Calculated properties

Formula  Space group  Case  Theory  Result
iridium (Ir)  Fm-3m  random substitution of iridium by tin, 12.0 per 100 lattice sites  DFT-PBEsol  d_min(Sn–Sn) 2.82 angstrom; minimum interatomic distance r_min for Sn-Ir pairs 2.64 angstrom; d_min(Ir–Ir) 2.62 angstrom
tantalum (Ta)  Im-3m  random substitution of tantalum by tin, 12.0 per 100 lattice sites  DFT-PBEsol  d_min(Sn–Sn) 2.92 angstrom; minimum interatomic distance r_min for Sn-Ta pairs 2.79 angstrom; d_min(Ta–Ta) 2.70 angstrom